DFT results

[r2SCAN+rVV10] single H adatom on the Al(110) surface: nearest Al neighbor distance at the minimum-energy binding site = 1.60 Å, height above the topmost atom of the clean surface at the most stable adsorption site = 1.83 Å, Bader charge at the lowest-energy site = -0.73 e, absolute Hirshfeld spin moment of the adatom at its most stable site = 0.00 Bohr magnetons